Calculated properties

HSE06 predicts that oxygen adatom on a free-standing trigonal-prismatic (2H) MoSe$_{2}$ monolayer (remark: the same atoms are lower as another defect; not checked against measurements) has a binding energy of the free neutral atom to the sheet (positive if bound) of 2.17 eV.
rev-vdW-DF2 predicts that interstitial N inside the layer in free-standing monolayer WSi2N4 (remark: the same atoms are lower as another defect; not checked against measurements) has a binding energy of the free neutral atom to the sheet (positive if bound) of -0.61 eV.
rev-vdW-DF2 predicts that an interstitial tungsten atom inside an isolated WSe$_{2}$ monolayer (2H polytype) with both in-plane lattice constants reduced by 2% (remark: the same atoms are lower as another defect; not checked against measurements) has a binding energy of the free neutral atom to the sheet (positive if bound) of 2.35 eV.
r2SCAN+rVV10 gives freestanding 1T-SnSe$_{2}$ monolayer with one Al adatom (remark: depends on the cell's size; not checked against measurements) a binding energy of the free neutral atom to the sheet (positive if bound) of 4.28 eV.
r2SCAN+rVV10 predicts that an adatom of H on free-standing monolayer WS2 (2H) under 2% biaxial compression (remark: not checked against measurements) has a binding energy of the free neutral atom to the sheet (positive if bound) of 0.43 eV.
HSE06 gives palladium adatom on a free-standing trigonal-prismatic (2H) MoS$_{2}$ monolayer (remark: not checked against measurements) a binding energy of the free neutral atom to the sheet (positive if bound) of 1.62 eV.
rev-vdW-DF2 gives the adsorbed Sb atom on suspended single-layer penta-PdSe$_{2}$ (remark: not checked against measurements) a binding energy of the free neutral atom to the sheet (positive if bound) of 2.08 eV.
r2SCAN+rVV10 gives hafnium adatom on a free-standing trigonal-prismatic (2H) MoTe$_{2}$ monolayer (remark: the same atoms are lower as another defect; not checked against measurements) a binding energy of the free neutral atom to the sheet (positive if bound) of 2.16 eV.
rev-vdW-DF2 gives an extra Au atom on the surface of free-standing puckered monolayer SnSe (remark: not checked against measurements) a binding energy of the free neutral atom to the sheet (positive if bound) of 1.67 eV.
HSE06 predicts that freestanding 1T-HfS$_{2}$ monolayer with one C adatom (remark: the same atoms are lower as another defect; not checked against measurements) has a binding energy of the free neutral atom to the sheet (positive if bound) of 3.17 eV.
rev-vdW-DF2 predicts that freestanding 1T-SnS$_{2}$ monolayer with one N adatom (remark: the same atoms are lower as another defect; not checked against measurements) has a binding energy of the free neutral atom to the sheet (positive if bound) of 2.67 eV.
r2SCAN+rVV10 gives O adatom on free-standing monolayer phosphorene (remark: not checked against measurements) a binding energy of the free neutral atom to the sheet (positive if bound) of 5.06 eV.
r2SCAN+rVV10 gives Cl adatom on a freestanding h-BN monolayer (remark: not checked against measurements) a binding energy of the free neutral atom to the sheet (positive if bound) of 0.65 eV.
HSE06 predicts that freestanding 1T-PtS$_{2}$ monolayer with one Al adatom (remark: the same atoms are lower as another defect; not checked against measurements) has a binding energy of the free neutral atom to the sheet (positive if bound) of 2.23 eV.
r2SCAN+rVV10 gives an extra Sn atom on the surface of free-standing puckered monolayer SnS (remark: not checked against measurements) a binding energy of the free neutral atom to the sheet (positive if bound) of 1.82 eV.
rev-vdW-DF2 gives the adsorbed Cl atom on suspended single-layer penta-PdS$_{2}$ (remark: not checked against measurements) a binding energy of the free neutral atom to the sheet (positive if bound) of 1.47 eV.